Simulation summary

Compound, Space group, System, Theory, Remark, Highest Γ-point phonon frequency [cm^-1]
Mg3Cd2S2Te3, Cm, -, PET-OMAD-S+D3(BJ) (machine-learned potential), without LO-TO splitting, 350
CaZn2O3, "Immm, orthorhombic", -, rigid-ion Morse (force field), without LO-TO splitting, 698
HfNb2Si2C5, "R3m, rhombohedral", -, PET-OMAD-S (machine-learned potential), without LO-TO splitting, 820
CoAgBi6, "R-3, rhombohedral", -, HSE06, without LO-TO splitting, 193
Au4Co3IrTe8, "R-3m, rhombohedral", -, GGA-PBEsol, without LO-TO splitting, 265
GdBi2O4Cl, "P4/mmm, tetragonal", (001)-plane biaxial strain: -3%, MACE-MPA-0 (machine-learned potential), without LO-TO splitting, 544
B5P3As2, "C2, monoclinic", -, PET-MAD-S 1.6 (machine-learned potential), without LO-TO splitting, 772
La4In5Se13, "Pbam, orthorhombic", -, SevenNet-0 (machine-learned potential), without LO-TO splitting, 190
TaCo3Si5, "I-4m2, tetragonal", -, PET-OMat-S (machine-learned potential), without LO-TO splitting, 380
La2InGaC2O2, "P3m1, trigonal", -, r²SCAN, without LO-TO splitting, 600
Ag5Al4, "P63/mcm, hexagonal", -, PET-MAD-S 1.6 (machine-learned potential), without LO-TO splitting, 301
Hf4ScGaN2, "P-6m2, hexagonal", -, PET-OMat-S (machine-learned potential), without LO-TO splitting, 508
Ba3PtPd8, "R-3m, rhombohedral", -, GGA-PBEsol, without LO-TO splitting, 222
Cd4SSeTe2, P-4m2, -, Stillinger-Weber (force field), without LO-TO splitting, 360
indium selenobromide, "P63mc, hexagonal", -, LDA, without LO-TO splitting, 217
AgAl6Sn, "P4/mmm, tetragonal", -, PET-MAD-S 1.6 (machine-learned potential), without LO-TO splitting, 294